Ti2PdAg in Fm-3m was studied in DFT-LDA (remark: doubtful), where its ΔEf equals -0.17 eV/atom.

Within PET-OMat-S (machine-learned potential), CaSc2Pt3 in P4/mmm is found to have a ΔEf of -1.13 eV/atom.

Nb3Al5 in Fmm2 was studied in MACE-MPA-0 (machine-learned potential), where its ΔEf equals -0.20 eV/atom.

Within r2SCAN meta-GGA, Cd7SeTe6 in R3m is found to have a ΔEf of -0.59 eV/atom.

Within mBEEF, CdSiPAs in I212121 is found to have a ΔEf of -0.22 eV/atom.

Within HSE06 hybrid DFT, BAl4Sb3As2 in R3m is found to have a ΔEf of -0.07 eV/atom.

Within r²SCAN+D3(BJ), LaAu5 in P6/mmm is found to have a ΔEf of -0.48 eV/atom.

Within vdW-DF3-opt2, HfZrAu2 in P4mm is found to have a ΔEf of -0.58 eV/atom.

Within DFT-LDA, Ti4In3 in P6/mmm is found to have a ΔEf of -0.09 eV/atom.

Within r²SCAN+D3(BJ)-ATM, MgAg2GeO4 in I-4 is found to have a ΔEf of -1.49 eV/atom.

W2IrPt in Pmmm was studied in r2SCAN meta-GGA, where its ΔEf equals -0.25 eV/atom.

Within r2SCAN meta-GGA, ordered Y2Se0.5S1.5Te in C2 is found to have a ΔEf of -2.16 eV/atom.

Within DFT (PBEsol), Sr2AuO2Cl in R-3m is found to have a ΔEf of -2.14 eV/atom.

Within DFT-LDA, Sr3Se2Te in P-3m1 is found to have a ΔEf of -1.99 eV/atom.

Within optB86b-vdW, SrMg2H6 in P4/mmm is found to have a ΔEf of -0.40 eV/atom.

Within DFT (PBEsol), SrAg2SiTe4 in I222 is found to have a ΔEf of -0.44 eV/atom.

Within DFT (PBEsol), cesium metaphosphate in Immm is found to have a ΔEf of -2.24 eV/atom. Experimentally, CsPO3 (phase not stated) has a formation enthalpy of -296.7 kcal/mol (298 K).

ordered K1.5Na0.5Te in P-4m2 was studied in optB88-vdW, where its ΔEf equals -1.12 eV/atom.

Within mBEEF, ordered Na0.5Li0.5TaS2 in P-3m1 is found to have a ΔEf of -1.28 eV/atom.

Within DFT (PBEsol), Ti2NbSi2 in P4/mbm is found to have a ΔEf of -0.83 eV/atom.

Within HSE06 hybrid DFT, BaHfS3 in Cmmm is found to have a ΔEf of -2.00 eV/atom.

Ti3Se2 in I4/mmm was studied in rVV10, where its ΔEf equals -0.87 eV/atom.

Within DFT-LDA, Ag2Ni3As in R-3m is found to have a ΔEf of -0.05 eV/atom.

Ga7P4As3 in R3m was studied in PET-OMat-S (machine-learned potential), where its ΔEf equals -0.37 eV/atom.

Within MACE-MPA-0 (machine-learned potential), NaCu3O2 in P-3m1 is found to have a ΔEf of -0.67 eV/atom.

ZrRuAl2 in Cmcm was studied in HSE06 hybrid DFT (remark: doubtful: it includes the strain energy of another functional's geometry), where its ΔEf equals -0.64 eV/atom.

Within MACE-MPA-0 (machine-learned potential), LaNi3Rh2 in Cmmm is found to have a ΔEf of -0.35 eV/atom.

Within r²SCAN-L, RuCu2Al in Pmmm (remark: doubtful: it includes the strain energy of another functional's geometry) is found to have a ΔEf of -0.23 eV/atom.

Sc3HfCu2 in P4/mmm was studied in DFT (PBEsol), where its ΔEf equals -0.16 eV/atom.

Within DFT (PBEsol), Ga3PAsN in Imm2 is found to have a ΔEf of -0.21 eV/atom.

Sr2K2NiO2Te2 in I4/mmm was studied in r²SCAN+rVV10 (remark: not the ground state), where its ΔEf equals -1.53 eV/atom.

Within DFT-LDA, SrCu2Se2 in P-3m1 is found to have a ΔEf of -0.87 eV/atom.